[PBEsol] BSiGeP in Cc, No. 9: average volume per atom = 15.9 A^3/atom